Calculations on In6AlGaTe8 (Amm2) with LDA (remark: doubtful: it includes the strain energy of another functional's geometry) yield an enthalpy of mixing ΔH_mix from the Cmcm end members In3GaTe4 and In3AlTe4 of 0.014 meV per atom.